Q: What does r2SCAN meta-GGA give for orthorhombic Tl2Cu2SnS4 (Ibam)?
A: The net magnetic moment is 0.00 μB/atom.